A defect pair of substitutional aluminum on the silicon site and substitutional aluminum on the silicon site in sinoite (disilicon dinitride oxide) (C1 geometry, q = -1) was studied in HSE06 at r2SCAN's lattice, where its d(Al–O) at the defect equals 1.697 Å. Within r2SCAN+rVV10, an Al atom (bonded to O and 2 C, and to O of the surface) of intact adsorbed AlMe2(OiPr) on amorphous SiO2 after drying, with 1.4 free OH/nm² and exposed, strained Si centers (adsorbed at a surface density of 0.69 × 10¹⁴ per cm²) (remark: one small patch, and a learned potential made the glass; the surface is metastable, as it has a lower form; at best metastable, as a reacted form is lower) is found to have an aluminum–oxygen bond length of 1.88 Å, a min. Al-C bond distance of 1.94 Å, a max. Al-C bond distance of 1.95 Å, a r(Al_ads–O_surf) of 1.93 Å and a height above the topmost non-hydrogen atom of the adsorbate-free surface of 0.3 Å. An Al atom (in C3H9AlNO; bonded to O and N, and to 2 N of the surface) of the adsorbed product of the step N-AlMe(OiPr)* + NH3 → N-Al(NH2)(OiPr)* + CH4 (earlier: AlMe2(OiPr) monomer binds at N-H and loses Me as CH4) on AlN(10-10), with one NH2 on each top Al and one H on each top N (coverage 1.08 per nm²) was studied in r2SCAN+rVV10 (remark: the product may have lower forms), where its aluminum–oxygen bond length equals 1.76 Å, its aluminum–nitrogen bond length equals 1.82 Å, its minimum Al–N bond distance to the substrate equals 1.90 Å, its longest Al–N bond length to the surface equals 1.93 Å and its height above the topmost non-hydrogen atom of the adsorbate-free surface equals 0.1 Å. An Al atom (in C2H6AlO; bonded to O and C, and to 2 O of the surface) of the adsorbed product of the step O-AlEt2* + H2O → O-AlEt(OH)* + C2H6 (earlier: AlEt3 monomer binds at O-H and loses Et as C2H6) on hydroxylated α-Al2O3(0001) surface with 15.3 bridging OH groups per nm² (adsorbed at a surface density of 0.73 × 10¹⁴ per cm²) was studied in r2SCAN+rVV10 (remark: the product may have lower forms), where its aluminum–oxygen bond length equals 1.76 Å, its aluminum–carbon bond length equals 1.98 Å, its minimum Al–O bond distance to the substrate equals 1.76 Å, its longest Al–O bond length to the surface equals 1.87 Å and its height above the topmost non-hydrogen atom of the adsorbate-free surface equals 1.4 Å. An Al atom (in C4H10AlO; bonded to O and C, and to 2 Rh of the surface) of reacted AlMe2(OiPr) (split into C4H10AlO (on Rh) and CH3 (on Rh)) on Rh(111) (clean surface) (adsorbed at a surface density of 1.01 × 10¹⁴ per cm²) was studied in r2SCAN+rVV10 (remark: other products may be lower), where its aluminum–oxygen bond length equals 1.78 Å, its aluminum–carbon bond length equals 1.96 Å, its r(Al_ads–Rh_surf) equals 2.48 Å and its height above the topmost non-hydrogen atom of the adsorbate-free surface equals 2.1 Å. An Al atom (in C4H10AlO; bonded to O and C, and to 2 W of the surface) of reacted AlMe2(OiPr) (split into C4H10AlO (on W) and CH3 (on W)) on W(110) (clean surface) (adsorbed at a surface density of 0.88 × 10¹⁴ per cm²) was studied in r2SCAN+rVV10 (remark: other products may be lower), where its aluminum–oxygen bond length equals 1.82 Å, its aluminum–carbon bond length equals 1.96 Å, its minimum Al–W bond distance to the substrate equals 2.68 Å, its longest Al–W bond length to the surface equals 2.82 Å and its height above the topmost non-hydrogen atom of the adsorbate-free surface equals 2.2 Å.